DFT results

rev-vdW-DF2 run on Al(CH3)3Br adsorbed on an aluminum-terminated Al3Ta(110) slab precovered with 8.6 carbon atoms per nm², 1.4 nm² cell (remark: the surface itself rearranges; the layer rearranges into a lower form than its reference; may include a further rebuilding of the surface) finished: shortest interfacial Br–Al bond, adsorbate Br to surface Al = 2.56 Å, shortest interfacial C–Al bond, adsorbate C to surface Al = 2.04 Å, intra-adsorbate Al–Br bond length = 2.49 Å, longest Al–C bond in the adsorbed species = 2.26 Å